crystal & case & functional & remark & BDE(0 K) [eV] \\
\hline
gas-phase RuCl(CO)4 fragmentation yielding RuCl(CO)3 and CO & - & ωB97M-V//ωB97X-D3(BJ) & not checked against measurements & 0.89 \\
reaction CF3OCF3(g) → CF3OCF2(g) + F(g) & parent molecule: bis(trifluoromethyl) ether & CCSD(T)//ωB97X-D3(BJ) & not checked against measurements & 5.40 \\
reaction PH2I(g) → PH2(g) + I(g) & - & CCSD(T)//ωB97X-D3(BJ) & not checked against measurements & 2.06 \\
reaction MoClBr4(g) → MoClBr3(g) + Br(g) & - & PBE0-D3(BJ)//ωB97X-D3(BJ) & not checked against measurements & 1.26 \\
the gas-phase dissociation Ru(PhEt) → Ru + PhEt & PhEt: ethylbenzene & r2SCAN-D4//ωB97X-D3(BJ) & not checked against measurements; an atom's spin-orbit lowering may be too small & 1.93 \\
gas-phase FeF2(CO) fragmentation yielding FeF2 and CO & - & PBE0-D3(BJ)//ωB97X-D3(BJ) & not checked against measurements & 0.47 \\
gas-phase dissociation CuCp(PF3) → CuCp + PF3 & - & PBE0-D3(BJ)//ωB97X-D3(BJ) & not checked against measurements & 1.94 \\
gas-phase dissociation GaMe2(SMe) → GaMe2 + SMe & - & PBE0-D3(BJ)//ωB97X-D3(BJ) & not checked against measurements & 3.51 \\
gas-phase Pd(PF3)2 fragmentation yielding Pd(PF3) and PF3 & - & ωB97M-V//ωB97X-D3(BJ) & not checked against measurements & 1.17 \\
reaction PH(CF3)(g) → P(CF3)(g) + H(g) & - & ωB97M-V//ωB97X-D3(BJ) & not checked against measurements & 3.32 \\
gas-phase dissociation ZrCpCl2 → ZrCpCl + Cl & - & r2SCAN-D4//ωB97X-D3(BJ) & not checked against measurements & 5.11 \\
gas-phase dissociation SiMe3Br → SiMe2Br + CH3 & - & B2GP-PLYP-D3(BJ)//ωB97X-D3(BJ) & not checked against measurements & 3.83 \\
gas-phase dissociation Al(OiPr) → Al + OiPr & - & ωB97M-V//ωB97X-D3(BJ) & not checked against measurements & 5.14 \\
the gas-phase dissociation SiMe2(NMe2) → SiMe2 + NMe2 & - & r2SCAN-D4//ωB97X-D3(BJ) & not checked against measurements & 2.98 \\
gas-phase dissociation Zn(CH2Ph)Cl → ZnCl + CH2Ph & - & r2SCAN-D4//ωB97X-D3(BJ) & not checked against measurements & 2.41 \\
reaction PbF4(g) → PbF3(g) + F(g) & - & r2SCAN-D4//ωB97X-D3(BJ) & not checked against measurements & 2.94 \\